Calculated properties

vdW-DF-cx run on In2Al2SeS3 in C2/m, C2/m order with 60% unlike pairs (remark: doubtful: it includes the strain energy of another functional's geometry) finished: configurational energy relative to the ordered Cm structure containing 40% unlike pairs = -10.64 meV per atom